Simulation summary

OH-terminated α-cristobalite SiO2(101) with 4.9 single Si-OH groups per nm², gain peak (mostly the antisymmetric Si-H stretch of SiH2 bonded to I and O) in the infrared difference spectrum (after less before, reacting groups only, field normal to the surface, 20 cm-1 line width) of the step O-H* + SiH2I2 → O-SiH2I* + HI, simulation cell of 1.6 nm²
functional: r2SCAN+rVV10
remark: not checked against measurements; the product may have lower forms
increase in IIR per cell, reported as one line of the same peak amplitude: 12 km/mol

otherwise H-covered Si(001)-2×1, gain peak (mostly the Si-H stretch of SiH bonded to three Si) in the infrared difference spectrum (after less before, reacting groups only, field normal to the surface, 20 cm-1 line width) of the step Cl* + H* → HCl(g) (with one atom from each of two neighbouring top atoms that aren't dimerised (SiH-Cl and SiH-H); each site atom also has an outer H), 2.4 nm² cell
functional: r2SCAN+rVV10
remark: not checked against measurements; this method's intensities are noisy on Si and Ge, and weak ones by twofold or more; the product may have lower forms
increase in IIR per cell, reported as one line of the same peak amplitude: 34 km/mol

β-Si3N4(0001) with 6.0 NH2 and 6.0 NH per nm², gain peak (mostly the antisymmetric C-H stretch of CH3 bonded to Si) in the infrared difference spectrum (after less before, reacting groups only, field normal to the surface, 20 cm-1 line width) of the step N-H* + SiMe2(NMe2)2 → N-SiMe2(NMe2)* + HNMe2, 1.5 nm² cell
functional: r2SCAN+rVV10
remark: not checked against measurements; the product may have lower forms
increase in IIR per cell, reported as one line of the same peak amplitude: 17 km/mol